Al1 Nb1 Ta1 in I4mm by PET-OMat-S (machine-learned potential) => stiffness matrix element C44 78.12 GPa, Hill-averaged Poisson ratio 0.322, longitudinal wave velocity of the polycrystalline aggregate 5.041 km s⁻¹, transverse wave speed cT in a polycrystalline solid 2.584 km s⁻¹, Debye temperature from elastic constants 331.2 K
Br4 I1 In1 K4 in I4/m by PET-MAD-S 1.6+D3(BJ) (machine-learned potential) => stiffness matrix element C44 4.19 GPa, highest Γ-point phonon frequency of the simulation cell 135.9 cm⁻¹, mixing enthalpy with respect to I4/m K4InBr5 and I4/m K4InI5 5.408 meV atom⁻¹, Hill-averaged Poisson ratio 0.294, longitudinal wave velocity of the polycrystalline aggregate 2.873 km s⁻¹, transverse wave speed cT in a polycrystalline solid 1.551 km s⁻¹
Co4Cu5 in I4/mmm by MACE-MPA-0 (machine-learned potential) => stiffness matrix element C44 101.2 GPa, Hill-averaged Poisson ratio 0.309, longitudinal wave velocity of the polycrystalline aggregate 5.221 km s⁻¹, transverse wave speed cT in a polycrystalline solid 2.742 km s⁻¹, Debye temperature from elastic constants 404.6 K
Al2 Ca1 Ni1 Zn1 in I4mm by PET-OMat-S (machine-learned potential) => stiffness matrix element C44 37.37 GPa, Hill-averaged Poisson ratio 0.315, longitudinal wave velocity of the polycrystalline aggregate 5.254 km s⁻¹, transverse wave speed cT in a polycrystalline solid 2.732 km s⁻¹, Debye temperature from elastic constants 345.8 K
ZrRuTe in F-43m by N12 => stiffness matrix element C44 70.60 GPa, Hill-averaged Poisson ratio 0.299, longitudinal wave velocity of the polycrystalline aggregate 5.352 km s⁻¹, transverse wave speed cT in a polycrystalline solid 2.863 km s⁻¹, Debye temperature from elastic constants 350.5 K
K4Na2AsSb in P-6m2 by SevenNet-l3i5 (machine-learned potential) => stiffness matrix element C44 7.88 GPa, Hill-averaged Poisson ratio 0.277, longitudinal wave velocity of the polycrystalline aggregate 3.291 km s⁻¹, transverse wave speed cT in a polycrystalline solid 1.828 km s⁻¹, Debye temperature from elastic constants 183.8 K
Bi1 Co4 Mn4 Sb3 in P-43m by r2SCAN (remark: doubtful) => stiffness matrix element C44 57.27 GPa, largest on-site spin moment 3.886 Bohr magnetons, Hill-averaged Poisson ratio 0.251, longitudinal wave velocity of the polycrystalline aggregate 4.541 km s⁻¹, transverse wave speed cT in a polycrystalline solid 2.619 km s⁻¹, Debye temperature from elastic constants 336.4 K
Ge1 S5 Sn4 in R-3m by PBEsol => stiffness matrix element C44 56.34 GPa, Hill-averaged Poisson ratio 0.260, longitudinal wave velocity of the polycrystalline aggregate 4.631 km s⁻¹, transverse wave speed cT in a polycrystalline solid 2.638 km s⁻¹, Debye temperature from elastic constants 308.3 K